- Hf3Ni2Ir (Cmmm): r²SCAN ΔH_f -0.61 eV per atom
- NaKGe2Br6 (C2/c): r²SCAN+rVV10 ΔH_f -1.06 eV per atom
- Y3Sc4Se8 (C2/m): r²SCAN ΔH_f -1.98 eV per atom
- RhMgLiO4 (Imma): r²SCAN ΔH_f -1.69 eV per atom
- K3TlBr4 (I4/mmm): r²SCAN+rVV10 ΔH_f -1.72 eV per atom
- Au2Ag3La2 (C2/m): r²SCAN ΔH_f -0.54 eV per atom
- Ni2Ru3Rh6 (P-1): r²SCAN ΔH_f 0.06 eV per atom
- LaNpN2Te (Cmcm): r²SCAN ΔH_f -1.68 eV per atom
- SnPt4La2Sb3 (P-4m2): r²SCAN ΔH_f -0.99 eV per atom
- Fe3V2Ta (P4/mmm): r²SCAN ΔH_f -0.04 eV per atom
- Hf3Zr3MnBi2 (P-62m): r²SCAN ΔH_f -0.23 eV per atom
- WTi (Pmmn): r²SCAN ΔH_f -0.01 eV per atom